Calculated properties

Task: estimate the result of a mean-field microkinetic model on r2SCAN+rVV10//rev-vdW-DF2 (worse than guessing on published processes) for thermal ALD of Ir on Ir(111) from Ir(MeCp)(chd), then N2O (doses: 10 Pa for 2 s then 100 Pa for 10 s, with 5 s purges, chd: 1,3-cyclohexadiene) (remark: this model missed its lab check; the model has no sink for the precursor's carbon, so any that stays limits growth; no growth of Ir, with solid C favoured; that may be false, as this functional puts deposition too far uphill).
Answer: net Ir gain per ALD cycle at a substrate temperature of 100 °C 0.0056 atoms/nm²